DFT results

WC predicts that an ordered Hf0.5Ti0.5O2(0 1 0) slab (P21/m) (3.6 Å slab) (remark: doubtful: it includes the strain energy of another functional's geometry) has a surface energy of 0.6 J/m2.
PBE gives HfMoSi (hafnium molybdenum silicide) (Pnma) a volume of 17 Å³/atom.